[rev-vdW-DF2] NiCl adsorbed on Al/Ni-terminated NiAl(110): shortest bond from adsorbate Ni to surface Ni = 2.33 Å, shortest bond from adsorbate Ni to surface Al = 2.41 Å, shortest bond from adsorbate Cl to surface Al = 2.40 Å, Ni-Cl bond length within the adsorbate = 2.19 Å
[r2SCAN-D4//ωB97X-D3(BJ)] gas-phase EI fragmentation pathway SiHFCl2 + e⁻ → SiHCl2 + F⁺ + 2e⁻ (remark: not checked against measurements): thermochemical threshold energy at 0 K = 24.00 eV
[r2SCAN-D4//ωB97X-D3(BJ)] gas-phase dissociative electron attachment e⁻ + RuCp(SiH3)(CO)2 → RuCp(CO)2 + SiH3⁻ (remark: not checked against measurements): thermochemical threshold energy at 0 K = 1.69 eV
[scalar-relativistic CCSD(T)] Ru + Ru system (two neutral atoms in free space), lowest electronic state found, head-on collision, by centre-of-mass energy (remark: not checked against measurements): distance of closest approach (at 1 eV) = 1.647 Å, distance of closest approach (at 3 eV) = 1.596 Å, distance of closest approach (at 100 eV) = 1.116 Å, distance of closest approach (at 300 eV) = 0.907 Å, distance of closest approach (at 1000 eV) = 0.687 Å